{"formula": "tetragonal V4Co5", "sg": "I4/mmm", "xc": "PET-OMat-S (machine-learned potential)", "G_Hill [GPa]": 83.63, "polycrystalline Young's modulus (Hill) [GPa]": 222.1, "elastic stiffness constant C11 [GPa]": 305.0, "elastic stiffness constant C12 [GPa]": 165.6, "elastic stiffness constant C13 [GPa]": 181.3, "elastic stiffness constant C33 [GPa]": 272.6}